First-principles data

[DFT-PBEsol] orthorhombic platinum cobalt silicide (PtCo3Si4) (space group Amm2, No. 38): mean atomic volume = 12 A^3/atom
[DFT-PBEsol] tetragonal ordered PbHf0.5Ti0.5O3 (space group P4mm, No. 99), +2% biaxial strain parallel to (001), zero out-of-plane strain: calculated electronic band gap = 2.4 eV